Computed values

A (010)-oriented surface of HfPtSi (P21/m) (3.9 Å film) was studied in HSE06 (remark: doubtful: it includes the strain energy of another functional's geometry), where its surface energy equals 2.30 J m⁻². The (10-10) surface of CsMgBr3 (P63/mmc) (13.1 Å film) was studied in MACE-MPA-0 (machine-learned potential), where its surface energy equals 0.09 J m⁻². Within r2SCAN+rVV10, a (101)-oriented surface of HfAgGe2 (P4/nmm) (10.7 Å film) is found to have a surface energy of 1.76 J m⁻². Within HSE06, a (110)-oriented surface of K2LiGaAs2 (Cmce) (4.8 Å film) is found to have a surface energy of 0.41 J m⁻². Within LDA, a (010)-oriented surface of IrPdSi2 (P21/m) (7.0 Å film) (remark: doubtful: it includes the strain energy of another functional's geometry) is found to have a surface energy of 2.15 J m⁻². A (100)-oriented surface of CaAuInGa (C2/m) (5.2 Å film) was studied in PET-OMat-S (machine-learned potential), where its surface energy equals 0.64 J m⁻². Within HSE06, a (010)-oriented surface of RuAgO4 (P-1) (14.4 Å film) (remark: doubtful: it includes the strain energy of another functional's geometry) is found to have a surface energy of 0.18 J m⁻². Within r2SCAN+SOC, a (110)-oriented surface of V2RhPd2 (I4/mmm) (7.6 Å film) (remark: doubtful: it includes the strain energy of another functional's geometry) is found to have a surface energy of 2.40 J m⁻². Within PBEsol+D3(BJ), a (100)-oriented surface of Al6P5Sb (C2) (17.7 Å film) (remark: doubtful: it includes the strain energy of another functional's geometry) is found to have a surface energy of 1.22 J m⁻². A (001)-oriented surface of MoPd12 (Im-3) (3.7 Å film) was studied in MEAM (force field), where its surface energy equals 1.46 J m⁻². Within PBEsol, a (110)-oriented surface of TiTaNbIr (F-43m) (6.7 Å film) is found to have a surface energy of 2.71 J m⁻². Within r2SCAN+SOC, a (110)-oriented surface of Ba4CaAg (P4/mmm) (8.7 Å film) (remark: doubtful: it includes the strain energy of another functional's geometry) is found to have a surface energy of 0.36 J m⁻². Within PET-OMat-S (machine-learned potential), a (10-11)-oriented surface of Ir4Rh (R-3m) (9.3 Å film) is found to have a surface energy of 2.77 J m⁻². The (001) surface of NaMgSb (P4/nmm) (7.6 Å film) was studied in PBEsol, where its surface energy equals 0.23 J m⁻². Within r²SCAN, a (11-20)-oriented surface of Y2SnC (R-3m) (5.4 Å film) is found to have a surface energy of 1.37 J m⁻². The (101) surface of Hf5Te4 (I4/m) (14.1 Å film) was studied in r2SCAN+D3(BJ), where its surface energy equals 1.46 J m⁻².